First-principles data

| formula | symmetry | case | method | remark | result |
|---|---|---|---|---|---|
| anion-substituted WZ GaN ([As] = 4.17% of anions) | - | stress-free conditions, Ga₄₈N₄₆As₂ computational cell, concerted polarization reversal of the whole cell via the layered hexagonal geometry | PBEsol | the same calculation in r2SCAN+rVV10 missed its lab check; real films switch at far lower fields | Ec,int from the path's maximum slope, forward direction 37.1 MV/cm; Ec,int from the path's maximum slope, backward direction 37.2 MV/cm |
| gallium nitride (GaN) | - | point defect Pd_Ga, uncharged, 3 unpaired e⁻ | r2SCAN | - | minimum principal value of the onsite force-constant tensor Φii of the palladium atom 11.1 eV/Å²; intermediate principal value of the onsite force-constant tensor Φii of the palladium atom 11.1 eV/Å²; largest eigenvalue of the on-site force-constant matrix of Pd 11.4 eV/Å² |
| beta-Ga₂O₃ | C2/m | point defect Ta_Ga, Ga site, CN = 6 (O), d_avg = 2.00 Å, M = 0 μB (q = +2), 1 μB (q = +1) | HSE06 + one-dimensional multiphonon theory | from an extrapolated curve; other routes probably dominate; such values missed their lab check badly, and real capture can be far faster | electron trapping cross-section at 300 K, direct multiphonon mechanism, trap charge +2 before capture 9.7e-15 cm²; electron trapping cross-section at 150 K, direct multiphonon mechanism, trap charge +2 before capture 6.1e-15 cm²; electron trapping cross-section at 450 K, direct multiphonon mechanism, trap charge +2 before capture 1.4e-14 cm²; electron trapping coefficient at 300 K via direct multiphonon emission, trap charge state +2 prior to capture 2.2e-07 cm³/s; Eσ for electron capture near 300 K, initial charge state q = +2 0.03 eV |
| amorphous InGaZnO_x (In/Ga/Zn molar ratio 1/4/1) | - | O atom (bonded to 1 In, 2 Ga and 1 Zn; 3.23 Å from the defect) at an O vacancy holding one H (charge +1; as H on metal; the missing O was bonded to 3 Ga; nearest metals Ga at 1.7 Å, Ga at 1.9 Å, Ga at 2.4 Å, Ga at 3.6 Å and Ga at 3.8 Å) | r2SCAN | such values missed their lab check; a learned potential made the glass | electric quadrupole coupling constant C_Q of the O-17 nucleus 2.90 MHz; EFG asymmetry parameter η 0.13 |